[r²SCAN] BN (boron nitride) (space group F4̄3m), O_N-C_N associate, q = 0: net Bader charge of one boron atom located 1.0 Å from the centre of the defect = 2.11 e, mean Bader charge per atom for 2 B atoms lying 2.0 Å from the defect center = 2.10 e, mean Bader charge per atom for 2 B atoms lying 2.1 Å from the defect center = 2.23 e, partial charge q from Bader analysis of one B atom 2.7 Å away from the defect center, the lower in signed value of 2 types there = 2.09 e, Bader charge on a single B atom at 2.7 Å from the defect centre, the higher of 2 distinct values there = 2.23 e, mean Bader charge per atom for 2 N atoms lying 2.8 Å from the defect center = -2.20 e